Formula  System  Functional  Remark  Result
alpha-quartz silicon(IV) oxide  C_Si-V_O associate, charge -1, spin 1/2, about C1 symmetry, nucleus: O with 2 Si at 1.60 to 1.62 Å, 2.81 Å from the atom with the most spin  HSE  -  net p spin on the atom (in its PAW sphere) 0.012 electrons
one added water molecule (whole or as two hydroxyls) in amorphous InGaZnO4 of low density (4.75 g/cm³)  at a site beside a void where it rests at charge 0 as two hydroxyls, with O bonded to Ga at 1.89 Å, Ga at 2.19 Å, and O bonded to Zn at 1.88 Å, In at 2.20 Å, Fermi level at the conduction band minimum, against water vapour  DD-PBE0  a learned potential made the glass; not checked against measurements, and a related check on crystals missed; without dispersion; one site in one model; includes a lasting rearrangement of the glass  formation energy (charge 0) -1.35 eV
diamond cubic elemental silicon  As_Si-C_i associate, charge +1, atom: C with 3 Si at 1.74 to 1.82 Å, part of the defect  PBEsol ΔSCF on r2SCAN geometries  such values missed their lab check; one k-point can split like atoms by about 0.3 eV  core-level C 1s binding-energy shift (relative to C on Si's site at charge 0) -1.92 eV
Sn(NMe2)4 adsorbed on Ru(0001), with a quarter layer of O in hcp hollows (2×2)  coverage 0.99 per nm², intact  rev-vdW-DF2  not checked against measurements; at best metastable, as a reacted form is lower in r2SCAN+rVV10; a bond of the surface opens  adsorption energy (negative if bound) -2.79 eV